{"compound": "gas-phase dissociative ionization e⁻ + Mn(OH)(hfac) → Mn(hfac) + OH⁺ + 2 e⁻", "system": "hfac: hexafluoroacetylacetonato", "method": "r2SCAN-D4//ωB97X-D3(BJ)", "remark": "not checked against measurements", "thermochemical threshold energy at 0 K [eV]": 17.20}